Relaxed structures from a DFT study of the reaction TaCl5* → TaCl4* + Cl* on Al-terminated Al3Ta(110) precovered with 3.6 CH3CH(CH2)CH3 per nm²

They can include metastable forms and reference structures, such as a clean host or a free molecule. Learned potentials proposed many of the starting structures, and made any amorphous part.

A slab (Al66C20H45Ta18), relaxed in rev-vdW-DF2 with the first 48 atoms held:
149
Lattice="10.8783 0 0 -2.7196 12.8247 0 0 0 27.5" pbc="T T F"
Al 1.36 2.138 6
Al 4.079 2.138 6
Al 6.799 2.138 6
Al 9.518 2.138 6
Al -1.36 6.412 6
Al 1.36 6.412 6
Al 4.079 6.412 6
Al 6.799 6.412 6
Al -1.36 10.687 6
Al 1.36 10.687 6
Al 4.079 10.687 6
Al 6.799 10.687 6
Al 0 0 7.36
Ta 2.72 0 7.36
Al 5.439 0 7.36
Ta 8.159 0 7.36
Ta 0 4.275 7.36
Al 2.72 4.275 7.36
Ta 5.439 4.275 7.36
Al 8.159 4.275 7.36
Al 0 8.55 7.36
Ta 2.72 8.55 7.36
Al 5.439 8.55 7.36
Ta 8.159 8.55 7.36
Al 1.36 2.138 8.72
Al 4.079 2.138 8.72
Al 6.799 2.138 8.72
Al 9.518 2.138 8.72
Al -1.36 6.412 8.72
Al 1.36 6.412 8.72
Al 4.079 6.412 8.72
Al 6.799 6.412 8.72
Al -1.36 10.687 8.72
Al 1.36 10.687 8.72
Al 4.079 10.687 8.72
Al 6.799 10.687 8.72
Ta 0 0 10.079
Al 2.72 0 10.079
Ta 5.439 0 10.079
Al 8.159 0 10.079
Al 0 4.275 10.079
Ta 2.72 4.275 10.079
Al 5.439 4.275 10.079
Ta 8.159 4.275 10.079
Ta 0 8.55 10.079
Al 2.72 8.55 10.079
Ta 5.439 8.55 10.079
Al 8.159 8.55 10.079
Al 9.516 2.138 11.342
Al 1.356 6.41 11.402
Al 4.075 6.398 11.391
Al 9.507 6.425 11.391
Al 1.363 10.696 11.38
Al 4.083 10.692 11.399
Al 6.808 10.678 11.389
Al 1.344 2.115 11.474
Al 4.079 2.133 11.484
Al 6.813 2.16 11.479
Al 6.79 6.413 11.503
Al -1.351 10.685 11.487
Ta -0.036 4.284 12.743
Ta 0.025 12.808 12.718
Ta 5.474 12.821 12.739
Ta 5.407 4.275 12.765
Ta 2.72 8.557 12.788
Ta 8.162 8.556 12.753
Al 5.462 0.129 13.002
Al 8.105 4.32 13.03
Al 5.452 8.485 12.991
Al -0.011 8.627 12.998
Al -2.672 12.78 12.979
Al 2.687 4.14 13.076
Al 9.524 2.137 13.924
Al 4.043 6.347 13.998
Al 1.337 6.41 14.017
Al -1.369 6.459 14.004
Al 4.111 10.703 14.019
Al 6.806 10.655 14.005
Al 1.397 10.765 13.986
Al 1.309 2.08 14.309
Al 6.854 2.151 14.338
Al -1.348 10.714 14.349
Al 4.067 2.132 14.364
Al 6.779 6.431 14.376
H 0.615 4.594 15.976
H -0.098 0.922 16.143
H 4.341 12.348 16.122
H 3.475 0.557 16.201
C 0.679 1.71 16.217
C 4.12 1.453 16.297
C 7.294 2.338 16.308
H 7.984 3.204 16.349
C 6.469 6.845 16.34
C -0.971 10.651 16.338
H 5.133 1.044 16.402
H 8.943 5.439 16.434
H 0.022 10.158 16.421
H 5.37 6.898 16.489
H 6.834 7.882 16.472
H 7.173 11.036 16.524
H 1.529 1.174 16.67
H 6.358 2.721 16.734
H -0.808 11.692 16.679
H 8.623 8.984 16.789
H 8.915 1.054 16.901
H 9.976 2.986 16.914
H 4.442 4.171 16.928
C 0.834 4.195 16.978
H 1.927 4.157 17.088
C 7.871 1.232 17.218
C 0.165 2.828 17.157
C 4.455 12.693 17.163
H 6.684 4.917 17.264
C -1.958 9.937 17.269
H 2.642 2.439 17.444
C 7.058 5.94 17.43
C 8.583 5.876 17.385
H 9.034 6.877 17.49
C 7.658 10.769 17.484
C 3.702 2.208 17.569
H 3.458 12.715 17.624
H 0.451 4.917 17.717
H 5.049 11.94 17.704
C 4.377 3.554 17.841
H 7.899 11.719 17.99
H 6.912 10.23 18.089
H 5.391 3.442 18.249
H 8.979 5.243 18.196
H -0.429 8.957 18.485
C 0.243 2.382 18.625
H 3.797 4.12 18.59
C -1.313 9.6 18.619
H 3.211 0.377 18.667
C 7.888 1.72 18.675
C 3.803 1.296 18.802
H -0.216 1.394 18.77
H 8.386 2.696 18.771
C 6.588 6.382 18.823
H 5.489 6.393 18.883
H 4.844 0.997 18.993
H 6.858 1.836 19.044
H 1.289 2.314 18.957
H 6.948 7.4 19.048
H -0.983 10.522 19.126
H 8.399 1.005 19.339
H -0.267 3.098 19.288
H 8.862 9.078 19.288
H 6.966 5.707 19.608
H 3.436 1.807 19.708
